Calculated properties

The etch step (*O)3SiF + HF(g) + HF(g) → (*O)2SiF2 + *OH + HF(g) (HF breaking the Si-O back bond, with a second HF as the proton's relay) on low quartz SiO2(10-10) with 7.6 vicinal silanols per square nanometre (simulation cell of 1.31 nm²) was studied in transition-state theory on RPBE//r²SCAN+rVV10 (remark: r2SCAN+rVV10 missed its lab check on barriers; a lower path may exist; the reference surface relaxed to a lower form), where its log10 of the elementary-step rate constant in s⁻¹ from the adsorbed state at T = 25 °C equals -29.1, its log10 of the elementary-step rate constant in s⁻¹ from the adsorbed state at T = 250 °C equals -11.6 and its log10 of the elementary-step rate constant in s⁻¹ from the adsorbed state at T = 600 °C equals -2.4.